DFT results

[PBEsol] TaMn4Al3 intermetallic in P4/mmm, (110) surface plane, 8.5 Å slab: density of states within about 0.2 eV of the Fermi energy = 0.821 states/eV per atom, electron spin polarization in an energy window around EF = -39.97 %, largest on-site spin moment = 2.643 μB
[r²SCAN] BaSr2In intermetallic in P4mm: calculated bandgap energy = 0.00 eV